compound & space group & system & theory & result \\
\hline
Sc3GaN & Pm-3m & - & r2SCAN & shear modulus 95 GPa; Young's modulus 225 GPa \\
Ba2CuScO4 & P4/mmm & - & r2SCAN+rVV10 & shear modulus 39 GPa; Young's modulus 104 GPa \\
Ag2SnSe2S & Cmc2_1 & (100) surface plane & r2SCAN+rVV10 & ionization potential 5.57 eV \\
Cd5TeSe4 & P3m1 & interstitial Cd & r2SCAN+rVV10 & volume that one added Cd atom takes up 18.8 Å³; change of the cell's net moment with one Cd atom added 0.00 μB \\
HfZrCuSi4 & Cmcm & (131) surface plane & r2SCAN & surface energy 1.82 J/m² \\
RaIr2O6 & P-31m & - & r2SCAN & bulk modulus 94 GPa \\
CsPI3 & P2_1/c & - & r2SCAN+rVV10 & volume 42.1 Å³ per atom \\
Bi12MnIn3O28 & P1 & - & r2SCANh & density 8.86 g/cm³; energy above competing phases 60 meV/atom \\